Calculated properties

the aqueous oxidation of the Ge-Sn bond of GeF3-SnH3 (a cluster model of GeSn) by HO2⁻, 3 further explicit waters, etchant at 1 mol/L, multistep oxidation
functional: PBE0-D3(BJ)/SMD//B3LYP-D4
remark: this method missed its lab check; no saddle was found, so a constrained structure stands in for it; in ωB97M-V/SMD it lies below a neighboring minimum, so is no barrier from that side
relative Gibbs energy of TS1 (Ge-O formation, 25 °C, separated reactants taken as zero): 57.5 kJ mol⁻¹